Simulation summary

r²SCAN run on monoclinic aluminum niobate finished: cell volume per atom = 11.8 Å^3/atom
r²SCAN run on agmantinite (SnMnAg2S4) finished: cell volume per atom = 23.6 Å^3/atom
r²SCAN run on Tb3OsCl3 (P21/m) finished: spectral width of the hyperbolic region = 0.48 eV, chroma C* = 9, L* = 64, a* (+ red, − green) = -6, color coordinate b* = 5.8, solar absorption efficiency of a flat surface = 70 %
derived from AMSET without the carriers' screening of phonons (r²SCAN's bands fitted to HSE06's, with spin-orbit coupling), and from the phonons' Boltzmann equation (r²SCAN) run on SnSr2 (Pnma) finished: figure of merit zT at 900 K and optimal electron doping, with κ_l scaled from its 300 K value = 1.441
HSE06, on the structure from r²SCAN run on PbAs2O6 (P-31m) finished: ε_∞ (HSE06) = 3.92
derived from AMSET without the carriers' screening of phonons (r²SCAN's bands fitted to HSE06's, with spin-orbit coupling), and from the phonons' Boltzmann equation (r²SCAN+rVV10) run on Al4SiC4 (P63mc) finished: dimensionless figure of merit at 900 K, optimized over hole concentration, with the phonon thermal conductivity scaled from 300 K = 0.109
r²SCAN run on Be4Pt5Mg (P4/mmm) finished: enthalpy of formation = -0.81 eV atom⁻¹
r²SCAN+rVV10 run on ZnAlPSe (R3m) finished: κ_L along the highest-κ direction at 300 K (r2SCAN, BTE) = 27.22 W/(m K)
r²SCAN run on InGe3C3N (Pm) finished: enthalpy of formation = 0.32 eV atom⁻¹
r²SCAN run on PbVTiC (P-3m1) finished: cell volume per atom = 15.0 Å^3/atom
r²SCAN+rVV10, at 300 K with vibrations run on Bi2YLi3 (P-3m1) finished: vibrationally corrected r²SCAN volume at 300 K = 22.89 Å^3/atom
r²SCAN run on BaLaNb2O6 (Cmmm) finished: signed spin polarisation of the current (majority +, minority −) = 0.00 %, ω_p,min over all directions = 1.26 eV, maximum directional plasma frequency ω_p,max = 4.95 eV, ρλ product = 19.1 10⁻¹⁶ Ω m², ρ × λ (best axis) = 11.3 10⁻¹⁶ Ω m², ρλ along the worst axis = 111.7 10⁻¹⁶ Ω m²